Computed values

[r²SCAN] TiSi17N24 [Pm]: compression modulus = 246 GPa